According to r2SCAN+rVV10, ordered Mg₀.₅Cd₀.₅Te (space group #38) has a lattice vibrational free energy at 50 K of 22 meV per atom, a lattice vibrational free energy at 100 K of 14 meV per atom, a lattice vibrational free energy at 200 K of -14 meV per atom, a lattice vibrational free energy at 298 K of -53 meV per atom, a lattice vibrational free energy at 600 K of -219 meV per atom and a lattice vibrational free energy at 1000 K of -497 meV per atom.
At the r2SCAN+U+rVV10 and HSE06 level, H7 N2 O5 P1 V1 (space group #4) (remark: signs depend on the cell's orientation) shows an e34 coefficient of -0.10 C/m² and an e36 coefficient of 0.02 C/m².
According to r2SCAN+SOC, conduction electrons in mercury cadmium telluride HgCd₂Te₃ (space group #9) (remark: The undoped crystal's own electrons and holes change the coefficient by 10 μV/K or more up to 10¹⁸ per cm³ at 900 K, and the second set's often at heavier doping and lower temperature too. Those values hang on the gap, and on giving electrons and holes the same relaxation time. r2SCAN usually makes a gap too narrow. HSE06 gives these bands a gap of 0.72 eV) has a maximum power factor divided by relaxation time at 300 K of 0.78 ×10¹⁰ W/(m K² s), a maximum power factor divided by relaxation time at 600 K of 2.2 ×10¹⁰ W/(m K² s) and a maximum power factor divided by relaxation time at 900 K of 4.2 ×10¹⁰ W/(m K² s).
At the r2SCAN+U and HSE06 level, Ca1 Fe1 O14 P4 V1 (space group #1) shows an ion-clamped dielectric constant of 2.90, a lattice contribution to the static dielectric constant of 5.27, a refractive index of 1.70, an optical birefringence of 0.062, a normal-incidence reflectance below the band gap of 0.067 and a clamped-ion polarisability of 24.3 Å³ per formula unit.
At the r2SCAN level, B11 TiAu (space group P4/nmm) shows a ħΩ_p of 4.1 eV, a root mean square electron velocity on the Fermi surface of 0.46 ×10⁶ m/s, a logarithmic moment ωln of the Eliashberg function of 16 meV, a coupling-weighted RMS phonon energy of 22 meV, a product λ⟨ω²⟩ of electron-phonon coupling strength and mean-square phonon energy of 120 meV² and a phonon energy at which the cumulative electron-phonon coupling λ(ω) reaches half its total of 15 meV.
According to r2SCAN and r2SCAN+rVV10, the silver magnesium indium telluride AgMg₂InTe₄ (space group #121) has a static dielectric constant ε0 of 9.
According to r2SCAN, the lanthanum chromium germanide LaCrGe₃ (space group #194) has an average linear CTE at 1000 K of 16.2 ppm/K.
At the r2SCAN level, Ba1 Mg1 S4 Si1 (space group #11) shows an ωLO,max of 614 cm^-1.